{"compound": "BaCuBi", "space_group": "P63/mmc", "system": "neutral Cu vacancy, 24-atom cell", "method": "r2SCAN meta-GGA", "mean outward NN displacement Δr around the defect [Å]": -0.001, "largest host-atom relaxation distance [Å]": 0.053}
{"compound": "ordered Sr0.5Ca0.5Ag", "space_group": "#123", "method": "DFT (PBEsol)", "density of states N(E) averaged over approximately E_F ± 0.4 eV [states/eV per atom]": 0.669}
{"compound": "beta-Ga2O3", "space_group": "C2/m", "system": "Ni substituting for Ga (6-fold site), 12.5% Ni", "method": "HISS", "remark": "doubtful", "computed widest DOS gap near the Fermi level E_F [eV]": 3.151, "experiment": "undoped Ga2O3 (C2/m): band gap = 4.9 eV (bulk)"}
{"compound": "(100) Ag6 Au2 Mn1 surface", "space_group": "#12", "system": "11.7 Å film", "method": "DFT-LDA", "remark": "doubtful: it includes the strain energy of another functional's geometry", "surface energy σ [J m⁻²]": 1.35}
{"compound": "(100) Pt7 V1 surface", "space_group": "#139", "system": "9.7 Å film", "method": "DFT-LDA", "density of states N(E) averaged over approximately E_F ± 0.2 eV [states/eV per atom]": 1.160, "spin polarisation in the vicinity of the Fermi level [%]": 21.47, "maximum atom-resolved spin moment [μ_B]": 1.347}
{"compound": "(110) Cu1 Ni1 Rh1 Zn1 surface", "space_group": "#216", "system": "10.2 Å film", "method": "DFT-LDA", "remark": "doubtful: the cells may be in different spin or electronic states, so their differences needn't come from the stated change", "density of states N(E) averaged over approximately E_F ± 0.2 eV [states/eV per atom]": 1.410}
{"compound": "Ag1 Al1 Au1 Y1", "space_group": "#216", "system": "neutral antisite yttrium on the gold sublattice (YAu), 32-atom cell", "method": "TPSS", "density of states N(E) averaged over approximately E_F ± 0.4 eV [states/eV per atom]": 0.408}
{"compound": "FeSi-type RuSi", "space_group": "P213", "system": "Br substituting for Si, 1 in 16", "method": "DFT (PBEsol)", "ΔE_sub [eV]": 4.68}